First-principles data

1. the reaction Rh(Me-amd)(CO)2* → Rh(CH3NC(CH3)NCH2)(CO)2* + H* on Rh(111) precovered with 10.2 O per nm², 1.57 nm² cell, Me-amd: N,N'-dimethylacetamidinate: harmonic transition-state theory on optB88-vdW//rev-vdW-DF2 (remark: the same calculation in rev-vdW-DF2 missed its lab check on clean surfaces' barriers; any barrier to entering the layer is left out; may be too fast, as any rise to the separated fragments isn't counted) decadic logarithm of the reactive sticking coefficient at 300 °C in the absence of blocking by the layer 0.0
2. an extra He atom in amorphous Ta4N5, mean over cells: DFT (r2SCAN) (remark: not checked against measurements; a cell of the glass isn't fully settled; the settled glass's own saddles weren't calculated, which makes the barrier unsure; a learned potential made the glass) zero-point correction to the activation energy of permeation (from He gas) 0.11 eV, ΔE_ZPE for the activation energy of diffusion 0.03 eV
3. V_O–H complex near the a-La2O3/a-SiO2 interface, 1.8 Å deep in a-La2O3, measured from interface 1: hybrid DFT (HSE06) (remark: one site in one model; the passivant doesn't stay bonded at the defect) total spin magnetic moment (q = +2) 1 Bohr magnetons, distance from the H atom to its nearest bonded neighbor, O, in the +2 charge state 0.977 Å, Q(H) from IAO analysis, charge state +2 0.36 e, Hirshfeld spin population of the most spin-polarized atom, La, charge state +2 0.34 Bohr magnetons
4. hydroxylated α-Al2O3(1-102), with 4.1 terminal OH and 4.1 bridging OH per nm², after adsorbing 3.3 HCl per nm², reaction HCl(g) → HCl(surface, split or whole), in-plane supercell area: 1.22 nm2: r²SCAN+rVV10 (remark: not checked against measurements; the starting surface has a lower form) mean energy change of the reaction on going from zero to this coverage -2.11 eV, coverage-averaged reaction energy, 1.6 nm⁻² → this coverage -1.90 eV